1. CsB3S5 (P1): r2SCAN50 calculated smallest direct gap 6.193 eV